Simulation summary

According to r²SCAN, MoCoSi₄ (space group R3̄m) has a density of 5.258 g/cm³, a mean distance to the nearest neighbour of 2.329 Å, a lattice constant a of 3.635 Å, a lattice constant c of 44.25 Å and a mean distance from the Mo site to its 8 nearest neighbours of 2.608 Å. According to GGA-PBEsol, PtPdNi₅ (space group Imm2) has a density of 11.95 g/cm³, a mean distance to the nearest neighbour of 2.443 Å, a lattice constant a of 2.600 Å, a lattice constant b of 3.472 Å, a lattice constant c of 18.31 Å and a mean distance from the Pt site to its 12 nearest neighbours of 2.654 Å.